Simulation summary

HSE06 predicts that chromia (Immm, No. 71) (↑↑ spin arrangement) has a magnetic moment of 1.20 μ_B/atom.

PBEsol predicts that GaAlP2 (P3m1, No. 156) (+2% biaxial strain parallel to (0001)) has a volume per atom of 20.9 Å³/atom.

r2SCAN+rVV10 predicts that PtSe5SF2 (P1, No. 1) (remark: doubtful: two programs disagree under rev-vdW-DF2) has a cell parameter a of 4.289 angstrom.

r2SCAN gives Cr7Ge (Pm-3, No. 200) (+1% biaxial strain parallel to (111)) an electronic DOS in a window of about ±0.2 eV centered on the Fermi energy of 0.765 states/eV per atom, a total energy per atom referenced to zero strain of 2.543 meV/atom and an avg. in-plane stress (+ = tension) of 3.497 GPa.